Computed values

Crystal, System, Method, Remark, Product Cl-In separation across the intended bond [Å], "Length of the P–O bond formed in the reaction, in the product geometry [Å]"
clean bixbyite In2O3(111), "ligand transfer O* + POCl3 → O-POCl2* + Cl*, which hands Cl to a top In atom (originally bonded to 5 O), A = 1.78 nm² per surface cell", r2SCAN+rVV10, the ligand ends on another atom, 3.71, 1.54